With HSE, we obtain for the (101) surface plane of copper aluminum selenide (CuAl2Se4) [I-42m, No. 121] (19.1 Å thin film) a density of states within about 0.2 eV of the Fermi level of 0.500 states/eV per atom.
With r²SCAN, we obtain for the (101) surface of SrHF [P4/nmm] (13.3 Å film) an ionization potential of 4.92 eV.
With GGA-PBEsol, we obtain for a (010) surface slab of AsIrTe (around 12 Å in thickness) an ionization potential of 5.03 eV.
Calculations on O10SeSn2Te [C2, No. 5] with MACE-MPA-0 (machine-learned potential) yield a bulk modulus of 47 GPa.
With HSE, we obtain for ordered AlP0.2As0.2Sb0.6 [R3m, No. 160] an electron effective mass of 0.16 m_e.
With HSE, we obtain for indium on the copper site in BCuS2 [I-42d, No. 122] (1 out of 10) a substitution energy of 3.57 eV.
Calculations on BaCu3In [I4mm] with r²SCAN yield a formation energy of -0.05 eV/atom.
With LDA+U, we obtain for a neutral He interstitial in MnTiF6 [Fm-3m] (32-atom cell) a net spin moment of the cell of 20 μB and a largest spin moment on one atom of 4.636 μB.
Calculations on intermetallic Au3Ag8 [C2/m, No. 12] with EAM (force field) yield a bulk modulus of 115 GPa.
Calculations on silver on the palladium site (site 1 of 3) in lanthanum palladium silicide (La2Pd3Si3) [Pmmn, No. 59] (1 out of 12) with GGA-PBEsol yield a density of states within about 0.4 eV of the Fermi level of 0.594 states/eV per atom.
With r²SCAN, we obtain for GeO4Ti [Pmmm, No. 47] a computed widest gap near the Fermi level of 1.901 eV and a computed gap between filled and empty levels of 1.901 eV.
Calculations on intermetallic AuAgSn2 [P21/m, No. 11] with PET-OMat-S (machine-learned potential) yield a bulk modulus of 65 GPa.
Calculations on a sheet of Tl2O [R-3m] (1 layer) with r2SCAN+rVV10 yield an electron affinity of 3.79 eV.
Calculations on a neutral ruthenium antisite on the manganese site in C6Mn2N6Ru [P-31m, No. 162] (30-atom supercell) with r²SCAN yield a net spin moment of the cell of 5 μB and a largest spin moment on one atom of 4.537 μB.
Calculations on NOSc2(001) [C2/c, No. 15] (11.1 Å thin film) with MACE-MPA-0 (machine-learned potential) yield a surface energy of 1.17 J/m2.
With GGA-PBEsol, we obtain for nickel on the copper site in intermetallic La4CuZn [P4/mmm, No. 123] (1 out of 4) a density of states within about 0.4 eV of the Fermi level of 1.232 states/eV per atom.
With optPBE-vdW, we obtain for a neutral native selenium interstitial in calcium lanthanum selenide (CaLa3Se4) [Cmmm, No. 65] (32-atom supercell, referenced to the pure elements) (remark: doubtful: it includes the strain energy of another functional's geometry) a formation energy of 0.98 eV.
Calculations on a (10-11) surface slab of intermetallic Ti3In2 (~8 Å slab cut parallel to the {411} planes of the cubic parent structure) with MGGAC yield a density of states within about 0.2 eV of the Fermi level of 0.648 states/eV per atom, a spin polarisation near the Fermi level of 10.78 % and a largest spin moment on one atom of 1.055 μB.
Calculations on Hf substituting for Al in B2 CoAl [Pm-3m] (12.5% Hf) with LDA yield a density of states within about 0.4 eV of the Fermi level of 0.563 states/eV per atom and a largest spin moment on one atom of 0.000 μB.
With LDA, we obtain for a nanosheet of Hf2S4Se2Ti [C2/m, No. 12] (1L) an ionization potential of 5.84 eV.
Calculations on intermetallic Ag3Cu(100) [P4/nmm, No. 129] (8.5 Å thin film) with GGA-PBEsol (remark: doubtful) yield a density of states within about 0.2 eV of the Fermi level of 0.376 states/eV per atom.
Calculations on a nanosheet of niobium cobalt telluride (NbCo2Te3) [P21/m, No. 11] (2 layers thick) with PBEsol+DMFT yield a largest lasting moment of a d shell in the paramagnet of 1.039 μB, a largest instantaneous moment of a d shell of 1.754 μB and a mass enhancement of the quasiparticles of 2.079.
Calculations on a neutral missing cobalt atom in cobalt copper oxide (CoCuO3) [R-3, No. 148] (40-atom supercell) with HSE12s yield a net spin moment of the cell of 19 μB and a largest spin moment on one atom of 1.157 μB.
Calculations on a neutral missing antimony atom (site 3 of 3) in gallium aluminum antimonide (Ga6AlSb7) [R3, No. 146] (28-atom supercell) with HSE yield a computed gap between filled and empty levels of 0.000 eV.